Computed values

We ran r2SCAN on Cs2Li2ZrSe4 (space group C222) and found that its harmonic mean of the directional hole effective masses is 1.109 mₑ.
We ran HSE06 on BaRhSbO6 (space group P-31c) and found that its magnetization M is 0.2 μB/atom.
We ran M06-HF on GaAlPAs (space group Pmm2) and found that its calculated E_g (direct) is 6.022 eV.
We ran BEEF-vdW on Au2AgSn (space group R3m) and found that its density of states within about 0.2 eV of the Fermi energy is 0.324 states/eV per atom.
We ran evGW0@r2SCAN on GeSi5 (space group C222) (+1.5% biaxial strain in the (001) plane) and found that its calculated E_g (direct) is 0.982 eV.
When InAlB2P4 (space group P3m1) (-4.5% biaxial strain in the (0001) plane, other dimensions held) is calculated with SCAN+rVV10, the density of states within about 0.2 eV of the Fermi energy is 0.196 states/eV per atom, the elastic strain energy is 53.52 meV atom⁻¹ and the average of the two in-plane principal stresses (tension taken as positive) is -11.96 GPa.
When BaLa4Y4 (space group I4/mmm) is calculated with PBEsol (remark: doubtful), the atomic volume is 34 A^3/atom.
As measured, NaBF4 (Cmcm) has a formation enthalpy of -1844.7 kJ/mol (298 K). When ferruccite (NaBF4) (space group Cmcm) is calculated with r2SCAN, the ΔE_f is -3.2 eV/atom.
When Au6Cu5 (space group Immm) is calculated with r2SCAN, the lattice parameter b is 6.940 Å, the density is 14.75 g/cm^3 and the avg. NN distance r_NN is 2.645 Å.
When Li3MoO3H3 (space group R3) is calculated with PBEsol, the ΔE_f is -1.3 eV/atom.
We ran PBEsol+DMFT on Sr2CuPd3P4 (space group P-4m2) and found that its largest long-lived d-shell local moment in the paramagnetic state is 0.026 μB, its maximum instantaneous local moment of a d shell is 0.796 μB and its effective mass enhancement is 1.016.
When KAg2AuS2 (space group C2/c) is calculated with r2SCANh, the calculated bandgap is 2.4 eV.
When CaCu2SiSe3Te (space group Ama2) is calculated with PBEsol, the atomic volume is 24 A^3/atom.
When Al4NP2Sb (space group Pm) (Pm order with 46% unlike pairs) is calculated with PBEsol, the calculated bandgap is 0.0 eV.
We ran r2SCAN+D3(BJ) on Mo2SSe3 (space group P3m1) (+3% biaxial strain in the (0001) plane) and found that its calculated bandgap is 0.3 eV.
We ran r2SCAN on LiZrNiIn (space group P4_222) and found that its density of states within about 0.4 eV of the Fermi energy is 0.550 states/eV per atom and its relative energy vs. F-43m ordering is 251.4 meV atom⁻¹.